When gaseous CoCp2 (name: bis(cyclopentadienyl)cobalt) is calculated with ωB97M-V//ωB97X-D3(BJ) (remark: a ground state's spin is unsure), the multiplicity of the most stable spin state is 2. When gaseous Mo(O)Et⁺ (rearranged, cation of: ethyloxomolybdenum) is calculated with ωB97M-V//ωB97X-D3(BJ) (remark: a ground state's spin is unsure), the multiplicity of the most stable spin state is 1. We ran ωB97M-V//ωB97X-D3(BJ) on gaseous RuF2(CO)4 (name: tetracarbonyldifluororuthenium) and found that its multiplicity of the most stable spin state is 1. We ran ωB97M-V//ωB97X-D3(BJ) on gaseous OsOF2 (name: difluorooxoosmium) and found that its multiplicity of the most stable spin state is 1. We ran ωB97M-V//PBE0-D3(BJ) on gaseous Cu(iPr-amd) (iPr-amd: N,N'-diisopropylacetamidinate) and found that its multiplicity of the electronic ground state is 1. When gaseous ZrCpBr⁺ (cation of: bromo(cyclopentadienyl)zirconium) is calculated with ωB97M-V//ωB97X-D3(BJ), the multiplicity of the most stable spin state is 2. We ran ωB97M-V//ωB97X-D3(BJ) on gaseous MoCpF2⁻ (anion of: (cyclopentadienyl)difluoromolybdenum) and found that its multiplicity of the most stable spin state is 3. We ran ωB97M-V//ωB97X-D3(BJ) on gaseous Mo(acac)⁺ (cation of: (acetylacetonato)molybdenum) and found that its multiplicity of the most stable spin state is 5.